First-principles data

Ag3S4Si (I-42m, No. 121) | DFT-r2SCAN | net spin moment: 0.0 Bohr magnetons per atom
AsNb3 (P42/n, No. 86) | DFT-r2SCAN | net spin moment: 0.0 Bohr magnetons per atom
SrRh4Sb2 (P42/mnm) | r²SCAN+rVV10 | net spin moment: 0.0 Bohr magnetons per atom
TiV2 (I4/mmm, No. 139) | DFT-r2SCAN | net spin moment: 0.0 Bohr magnetons per atom
Hf2NO (R-3m, No. 166) | optB86b-vdW | net spin moment: 0.0 Bohr magnetons per atom
SrPrVO4 (I4mm) | DFT-HSE06 (remark: 4f moments left out) | net spin moment: 0.0 Bohr magnetons per atom
B3O6Sb (C2, No. 5) | r²SCANh | net spin moment: 0.0 Bohr magnetons per atom
ordered Sc3.5In1.5N (I4/mmm, No. 139) | DFT-r2SCAN | net spin moment: 0.0 Bohr magnetons per atom
Ba2NiWO6 (Fm-3m) | DFT-HSE06 | net spin moment: 0.0 Bohr magnetons per atom
S2ScY (R-3m, No. 166) | DFT-r2SCAN | net spin moment: 0.0 Bohr magnetons per atom
Lu3O7Sb (Cmcm, No. 63) | DFT-r2SCAN | net spin moment: 0.0 Bohr magnetons per atom
Ga3Th4Zn (Imm2, No. 44) | DFT-r2SCAN (remark: the magnetic order is undecided) | net spin moment: 0.2 Bohr magnetons per atom
NaPd2In4 (P4/mmm) | DFT-r2SCAN | net spin moment: 0.0 Bohr magnetons per atom
CaF6Zn2 (C2/m, No. 12) | DFT-r2SCAN | net spin moment: 0.0 Bohr magnetons per atom
In4Te3S (P63mc) | r²SCAN+rVV10 | net spin moment: 0.0 Bohr magnetons per atom
Fe5GdSi3 (P4/mmm, No. 123) | DFT-r2SCAN | net spin moment: 0.5 Bohr magnetons per atom
Fe5B6 (Cmmm) | DFT-r2SCAN | net spin moment: 0.8 Bohr magnetons per atom
Al8Pd4Sr (I4/mmm, No. 139) | revTPSS | net spin moment: 0.0 Bohr magnetons per atom
Fe3Pd4 (C2/m, No. 12) | DFT-r2SCAN | net spin moment: 1.5 Bohr magnetons per atom
AlB2-type CaSi2 | r²SCAN+rVV10 | net spin moment: 0.0 Bohr magnetons per atom
Cd2Ge2K2O7 (C2221, No. 20) | PBE0 | net spin moment: 0.0 Bohr magnetons per atom
Ho2Ir2Si (Immm) | DFT-r2SCAN (remark: 4f moments left out) | net spin moment: 0.0 Bohr magnetons per atom
Y2CuSe (Cmcm) | r²SCAN+rVV10 | net spin moment: 0.0 Bohr magnetons per atom
AsO4Tl3 (P63, No. 173) | DFT-r2SCAN | net spin moment: 0.0 Bohr magnetons per atom